First-principles data

rev-vdW-DF2 gives orthorhombic Mg2Cd3S4Se [Imm2] (remark: doubtful: it includes the strain energy of another functional's geometry) a ΔEf of -0.94 eV atom⁻¹. DFT (PBE) gives HfSiC2 [P63mc] a ΔEf of -0.03 eV atom⁻¹.